First-principles data

| formula | system | theory | remark | reaction threshold energy from thermochemistry at 0 K [eV] |
|---|---|---|---|---|
| dissociative (e,2e) reaction of gas-phase YO(OH) leading to neutral Y(OH) and the O⁺ ion | - | B2GP-PLYP-D3(BJ)//ωB97X-D3(BJ) | not checked against measurements | 19.74 |
| gas-phase ion-pair formation e⁻ + mmp → CH3OCH2C(CH3)2⁺ + O⁻ + e⁻ | parent molecule: 1-methoxy-2-methyl-2-propoxyl radical | PBE0-D3(BJ)//ωB97X-D3(BJ) | not checked against measurements | 9.17 |
| dissociative (e,2e) reaction of gas-phase C2HF3 leading to neutral C2F3 and the H⁺ ion | parent molecule: trifluoroethylene | B2GP-PLYP-D3(BJ)//ωB97X-D3(BJ) | this method's mean absolute error is over its lab check's limit | 18.55 |
| the gas-phase dissociative ionization e⁻ + FeO(OH)2 → FeO(OH) + OH⁺ + 2 e⁻ | - | B2GP-PLYP-D3(BJ)//ωB97X-D3(BJ) | not checked against measurements; the double hybrid and the other functionals disagree; spin-contaminated; a ground state's spin is unsure | 14.82 |
| gas-phase dissociative electron attachment e⁻ + GeF4(SMe2) → GeF3(SMe2) + F⁻ | - | B2GP-PLYP-D3(BJ)//ωB97X-D3(BJ) | not checked against measurements | 1.70 |
| gas-phase dissociative ionization e⁻ + Mo(O)MeCl → Mo(O)Me + Cl⁺ + 2 e⁻ | - | ωB97M-V//ωB97X-D3(BJ) | not checked against measurements | 17.65 |
| the gas-phase dissociative electron attachment e⁻ + Pd(allyl)(NH2) → Pd(NH2)⁻ + allyl | - | ωB97M-V//ωB97X-D3(BJ) | not checked against measurements | 1.49 |
| free-electron attachment to vapor-phase GeCl2(PH3) releasing one chlorine atom and leaving GeCl(PH3)⁻ as a loosely bound adduct of its fragments | - | CCSD(T)//ωB97X-D3(BJ) | not checked against measurements; a ground state's spin is unsure | 2.90 |
| gas-phase EI fragmentation SiI2 + e⁻ → [SiI]⁺ + I + 2e⁻ | - | CCSD(T)//ωB97X-D3(BJ) | not checked against measurements | 9.93 |
| gas-phase dissociative ionization e⁻ + Mg(EtCp)2 → Mg(EtCp)⁺ + EtCp + 2 e⁻ | - | r2SCAN-D4//ωB97X-D3(BJ) | not checked against measurements | 9.68 |
| the gas-phase dissociative ionization e⁻ + SiH2MeCl → SiHMeCl⁺ + H + 2 e⁻ | - | B2GP-PLYP-D3(BJ)//ωB97X-D3(BJ) | not checked against measurements | 11.03 |
| gas-phase EI fragmentation WOBr + e⁻ → [WBr]⁺ + O + 2e⁻ | - | r2SCAN-D4//ωB97X-D3(BJ) | not checked against measurements | 15.49 |
| gas-phase dissociative electron attachment e⁻ + HfF(NMe2)3 → Hf(NMe2)3 + F⁻ | - | B2GP-PLYP-D3(BJ)//ωB97X-D3(BJ) | not checked against measurements | 3.75 |
| free-electron attachment to vapor-phase AlH3(NH3) releasing one hydrogen atom and leaving AlH2(NH3)⁻ as a loosely bound adduct of its fragments | - | CCSD(T)//ωB97X-D3(BJ) | not checked against measurements | 3.40 |
| gas-phase ion-pair formation e⁻ + Hf(OMe)3 → Hf(OMe)2⁺ + OCH3⁻ + e⁻ | - | B2GP-PLYP-D3(BJ)//ωB97X-D3(BJ) | not checked against measurements | 9.53 |
| ionizing electron–SnH2I collision yielding a SnH2 cation made of loosely bound fragments, neutral I and 2 free electrons in the gas phase | - | r2SCAN-D4//ωB97X-D3(BJ) | not checked against measurements | 9.74 |